Calculated properties

orthorhombic rubidium lithium niobium selenide Rb₂LiNbSe₄ in Fddd, No. 70
functional: HSE
calculated direct gap Eg^dir: 2.53 eV
calculated band gap in the presence of spin-orbit coupling: 2.45 eV

monoclinic sodium cadmium hafnium oxide Na₂CdHfO₄ in P2/m, No. 10
functional: r²SCAN
electron effective mass: 0.39 m_e

SrZn2Bi2 in I4/mmm
functional: r2SCAN+rVV10
wavelength of the dip in R(λ): 660 nm
R_min at the reflectivity dip: 50 %

CaFePoO6 in P-31c
functional: r2SCAN+U
electric field gradient (EFG) Vzz at calcium nuclei: -2.02 ×10²¹ V/m²
η of the EFG at Ca: 0.38
magnitude of the Ca quadrupole coupling constant: 1.99 MHz
Ca NQR frequency ν_NQR (highest line): 0.421 MHz
electric field gradient (EFG) Vzz at iron nuclei: -0.92 ×10²¹ V/m²
η of the EFG at Fe: 0.76

KGaH3BP2O10 in C2/c
functional: r²SCAN
number of 1s electrons per hydrogen atom in filled states: 0.4
H 1s-band center vs. VBM (occupied states): -6.83 eV
number of 2p electrons per boron atom in filled states: 1.1
B 2p-band center vs. VBM (occupied states): -6.40 eV
number of 3p electrons per phosphorus atom in filled states: 1.1
P 3p-band center vs. VBM (occupied states): -5.10 eV

Na4CrRh3S8 in R-3m
functional: r2SCAN shifted to the HSE06 gap
calculated onset–gap separation (E_onset − E_gap): 0.19 eV
photon energy at which the direct absorption coefficient reaches 10 μm⁻¹: 2.66 eV
direct-transition absorption coefficient α(589 nm): 0.00 per μm
ideal solar cell efficiency for a 0.5 μm thick absorber with direct absorption only: 14.7 %

orthorhombic PaO₂I in Cmcm, No. 63
functional: r2SCAN+rVV10
G: 29.9 GPa
E-modulus: 74.8 GPa
Poisson ratio: 0.25
crystallographic density Dx: 6.87 g/cm^3
bulk modulus under hydrostatic loading: 32.0 GPa
A^U: 7.7

orthorhombic Ba₂Ge₂Bi in Cmmm, No. 65
functional: r2SCAN+rVV10
bismuth 6s band centre (filled states only, Fermi level at zero): -10.44 eV
number of 6p electrons per bismuth atom in filled states: 4.1
bismuth 6p band centre (filled states only, Fermi level at zero): -1.81 eV

monoclinic cobalt titanium selenide CoTi₄Se₈ in C2/m, No. 12
functional: r²SCAN
saturation magnetization: 0.063 T
spin polarization of the density of states at the Fermi level: -28 %

GaPO4 in P21
functional: r²SCAN
calculated logarithmic volume derivative of the minimum direct bandgap: -0.90 eV
bulk modulus under hydrostatic loading: 21.8 GPa

triclinic silver gold antimonide Ag₅Au₄Sb in P1̄, No. 2
functional: r²SCAN
G: 21.9 GPa
E-modulus: 61.7 GPa
Poisson ratio: 0.41
crystallographic density Dx: 13.3 g/cm^3
bulk modulus under hydrostatic loading: 112 GPa
A^U: 1.3

C20H20S2 in P-1
functional: r2SCAN+rVV10
average volume of carbon atoms by Bader partitioning: 9.8 Å^3
average volume of hydrogen atoms by Bader partitioning: 7.2 Å^3
average volume of sulfur atoms by Bader partitioning: 25.0 Å^3

monoclinic cesium lead copper sulfide CsPbCuS₂ in P2/c, No. 13
functional: r2SCAN+rVV10
NN Cu–S separation: 2.14 Å
NN Pb–S separation: 2.74 Å
NN Cs–S separation: 3.51 Å

monoclinic Sr₂Zn₂AsP₂ in C2/m, No. 12
functional: r²SCAN
electron effective mass for density of states calculations: 1.2 m_e
effective density of states in the conduction band at 300 K: 3.5e+19 cm^-3
CB1–CB2 separation: 0.16 eV
hole effective mass mh*: 0.44 m_e
hole density-of-states effective mass: 1.2 m_e
effective density of states for holes at T = 300 K: 3.2e+19 cm^-3

Ba4(HF2)(PF6)3F4 in P-1
functional: r²SCAN
electric field gradient (EFG) Vzz at hydrogen nuclei: 0.81 ×10²¹ V/m²
η of the EFG at H: 0.15
magnitude of the H quadrupole coupling constant: 0.056 MHz
H NQR frequency ν_NQR (highest line): 0.044 MHz

orthorhombic barium cobalt tantalum oxide Ba₂CoTaO₆ in Immm, No. 71
functional: r2SCAN+U shifted to the HSE06 gap
n∞: 2.28
ion-clamped dielectric constant: 5.22
n at 589 nm: 2.48
birefringence in the long-wavelength limit: 0.053
birefringence at 589 nm: 0.062
photon energy at which the direct absorption coefficient reaches 1 μm⁻¹: 2.48 eV